DFT results

OH-terminated β-Ga₂O₃(010) with 5.8 terminal OH/nm² plus 5.8 bridging OH/nm², reaction O-H* + Ga(NMe2)3 → O-Ga(NMe2)2* + HNMe2 (first ligand exchange), surface supercell of 1.37 nm²
functional: r²SCAN+rVV10
remark: the saddle covers only a later part of the step
d(H–N) at the TS (bond formed): 1.02 Å
d(Ga–O) at the TS (bond formed): 2.67 Å
TS bond length of the O–H bond that is cleaved: 2.16 Å
TS bond length of the Ga–N bond that is cleaved: 2.07 Å
lower bound on ν‡ (imaginary mode, absolute value): 57 1/cm